Simulation summary

DFT (r2SCAN) run on triclinic Cs2Ti2Te3Se (P1) (remark: doubtful) finished: mean electron mass = 1.81 m_e
hybrid DFT (HSE06) run on Ba5Zn4Ga (P4/mmm) finished: calculated band gap = 0.00 eV